Calculated properties

Within r2SCAN+rVV10, an inhibitor layer of aniline (bound by aniline → aniline*) on non-crystalline HfO₂ with an areal fluorine density of 6.7 atoms nm⁻² (0.8 molecules per nm² in a 1.19 nm² surface cell) (remark: one patch of a glass that a learned potential made; the slab has a lower form) is found to have a highest occupied level of the slab (relative to vacuum) of -6.21 eV and a lowest unoccupied level of the slab (relative to vacuum) of -2.26 eV.
The etch step (*N)2SiF2 + HF(g) + H2O(g) → (*N)SiF3 + *NH + H2O(g) (HF breaking the Si-N back bond, with H2O as the proton's relay; once the site has reacted with 1 HF) on amorphous Si₃N₄ surface bearing 4.3 fluorine atoms and 4.3 NH groups per square nanometer (cleavage of the 1.72 Å bond of the Si initially coordinated by F at 1.58 and 1.58 Å and N at 1.72 and 1.74 Å, cell area 1.16 nm²) was studied in r2SCAN+rVV10 (remark: one patch of a glass that a learned potential made; one site of one small amorphous model; the surface is metastable, as it has a lower form), where its highest occupied level of the slab (before the step, relative to vacuum) equals -6.28 eV and its lowest unoccupied level of the slab (before the step, relative to vacuum) equals -2.10 eV.
Within r2SCAN+rVV10, the reaction Si-H* + GaEt3 → Si-GaEt2* + C2H6 (ligand exchange on a hydrogen-ended surface) on H/Si(100)-(2×1) with one H at each end of every dimer (simulation cell of area 1.18 nm²) (remark: its k-points omit Γ, so the gap may be too wide) is found to have a highest occupied level of the slab (before the step, relative to vacuum) of -5.25 eV, a lowest unoccupied level of the slab (before the step, relative to vacuum) of -3.56 eV and a highest occupied level of the slab (after the step, with any gaseous product gone, relative to vacuum) of -4.95 eV.
The etch step F2(g) → F (on 1 S) + F (on 3 Mo) (F2 breaking its F-F bond) on monolayer MoS2, with one top S in 16 missing (in-plane cell area of 1.40 nm²) was studied in r2SCAN+rVV10 (remark: its k-points omit Γ, so the gap may be too wide), where its highest occupied level of the slab (before the step, relative to vacuum) equals -6.07 eV and its lowest unoccupied level of the slab (before the step, relative to vacuum) equals -4.85 eV.